Computed values

With GFN1-xTB (tight binding), we obtain for B4P3N in P-43m a lowest optical phonon at the zone centre (negative if imaginary) of 302.5 cm⁻¹.
With EAM (force field), we obtain for FeCo7 in Pmm2 a lowest optical phonon at the zone centre (negative if imaginary) of 78.19 cm⁻¹.
With MACE-MPA-0 (machine-learned potential), we obtain for Li2SbNbO6 in R-3 (+1.5% strain along the [0001] axis, no transverse cell relaxation) a lowest optical phonon at the zone centre (negative if imaginary) of 144.7 cm⁻¹.
Calculations on Al2PAs in R3m (under uniaxial strain of +1.5% in the [0001] direction) with GGA-PBE yield a lowest optical phonon at the zone centre (negative if imaginary) of 92.09 cm⁻¹, a mean electronic relative permittivity of 8.834, a long-wavelength refractive index (mean over directions) of 2.972 and a birefringence (extraordinary less ordinary index) of 0.025.
With GGA-PBE, we obtain for SnSiO4 in Cmmm ((001)-plane biaxial strain: +0.8%) a lowest optical phonon at the zone centre (negative if imaginary) of 145.5 cm⁻¹.
Calculations on Sr2PdO3 in Immm with r²SCAN yield a lowest optical phonon at the zone centre (negative if imaginary) of -90.18 cm⁻¹.
Calculations on Ti4Mo2AlSn in R-3m with SevenNet-l3i5 (machine-learned potential) yield a lowest optical phonon at the zone centre (negative if imaginary) of 79.65 cm⁻¹.
Calculations on In2GaSb2As in Cm with GGA-PBE yield a lowest optical phonon at the zone centre (negative if imaginary) of 43.65 cm⁻¹.
With vdW-DF-cx, we obtain for δ-TiCu a lowest optical phonon at the zone centre (negative if imaginary) of 200.9 cm⁻¹.
With GGA-PBEsol, we obtain for PdTe2 in P-3m1 (at 8 GPa) a lowest optical phonon at the zone centre (negative if imaginary) of 108.8 cm⁻¹.
With SevenNet-0 (machine-learned potential), we obtain for SrFe2HfO6 in Imm2 (remark: not the ground state) a lowest optical phonon at the zone centre (negative if imaginary) of -127.1 cm⁻¹.
With r2SCAN+rVV10, we obtain for ZrSiTe in P4/nmm (-3% uniaxial strain along [110], other dimensions held) (remark: doubtful: it relaxed to a cell whose proportions differ from the given one's by over 8%) a lowest optical phonon at the zone centre (negative if imaginary) of 73.93 cm⁻¹.
Calculations on WC-type zirconium monosulfide with GGA-PBEsol yield a lowest optical phonon at the zone centre (negative if imaginary) of 318.6 cm⁻¹.
With MACE-MPA-0 (machine-learned potential), we obtain for HfMo3N4 in C2/m a lowest optical phonon at the zone centre (negative if imaginary) of 103.7 cm⁻¹.
With GGA-PBE, we obtain for marcasite-type ruthenium diantimonide in Pnnm (+2.4% (001) biaxial strain, out-of-plane dimension fixed) a lowest optical phonon at the zone centre (negative if imaginary) of 82.78 cm⁻¹.
Calculations on KNaHI in P4mm with r²SCAN yield a lowest optical phonon at the zone centre (negative if imaginary) of 43.63 cm⁻¹.
Calculations on fluorite-type cobalt disilicide in Fm-3m (under uniaxial strain of +2% in the [111] direction) with GGA-PBE yield a lowest optical phonon at the zone centre (negative if imaginary) of 310.3 cm⁻¹.
Calculations on TaSi2 in I4/mmm with PET-OMat-S (machine-learned potential) yield a lowest optical phonon at the zone centre (negative if imaginary) of 258.9 cm⁻¹.
Calculations on NaLiBi2O6 in R3 with MACE-MPA-0 (machine-learned potential) yield a lowest optical phonon at the zone centre (negative if imaginary) of 118.8 cm⁻¹.
Calculations on Rb2LiBiCl6 in P4/mmm with PET-OMat-S (machine-learned potential) yield a lowest optical phonon at the zone centre (negative if imaginary) of -117.2 cm⁻¹.
With DFT-LDA, we obtain for NiCu2 in Fm-3m a lowest optical phonon at the zone centre (negative if imaginary) of 195.4 cm⁻¹.
With GGA-PBEsol, we obtain for titanium(IV) oxide in Pnma a lowest optical phonon at the zone centre (negative if imaginary) of 25.12 cm⁻¹, a mean electronic relative permittivity of 4.351 and a long-wavelength refractive index (mean over directions) of 2.086. Measurements on TiO2 (anatase, I41/amd) find a refractive index of 2.52. Measurements on TiO2 (rutile, P42/mnm) find an electronic permittivity of 7.37 (weighted mean over directions).
With PBE+D3(BJ), we obtain for tantalum disulphide in P63/mmc (constrained to the TaSe2 lattice) a lowest optical phonon at the zone centre (negative if imaginary) of 16.54 cm⁻¹.
With SevenNet-l3i5 (machine-learned potential), we obtain for KFeHf2O6 in Amm2 a lowest optical phonon at the zone centre (negative if imaginary) of 32.52 cm⁻¹.